Compound; Symmetry; Method; Result
Sr3Rh4As4; Pmmm, No. 47; r2SCAN meta-GGA; "distance between the nearest rhodium and arsenic atoms 2.37 angstrom; distance between the nearest strontium and arsenic atoms 3.19 angstrom; distance between the nearest strontium and rhodium atoms 3.25 angstrom"
PuNb2O8; C2/m, No. 12; r2SCAN meta-GGA; magnetization M 0.18 μB/atom
Bi12CoO20; I23, No. 197; r2SCAN+U; electron effective mass m* 3.70 m_e
RaSrN4; C2; r2SCAN meta-GGA; N(E_F) including spin-orbit coupling 0.24 per eV per atom
Mg3Pt2Ge3; Cmcm, No. 63; r2SCAN meta-GGA; "interband contribution to ε_2 at 0.5 eV 67; interband contribution to ε_2 at 0.75 eV 48; interband contribution to ε_2 at 1 eV 28; interband contribution to ε_2 at 1.25 eV 20; interband contribution to ε_2 at 1.5 eV 17; interband contribution to ε_2 at 2 eV 16"
KCu2(SO4)2(OH)·H2O; Cm; r2SCAN meta-GGA; V/N 10.6 Å³/atom
TiPt9Zn2; P4/mmm, No. 123; r2SCAN meta-GGA; "wavelength of the dip in R(λ) 400 nm; reflectance at the dip 59 %"
LaYSe2; R3m, No. 160; r2SCAN+rVV10; "V_zz at the La nucleus -2.65 ×10²¹ V/m²; quadrupole asymmetry parameter for lanthanum 0.00; magnitude of the La quadrupole coupling constant 13.2 MHz; maximum lanthanum nuclear quadrupole resonance (NQR) frequency 2.83 MHz; V_zz at the Y nucleus -1.09 ×10²¹ V/m²; quadrupole asymmetry parameter for yttrium 0.00"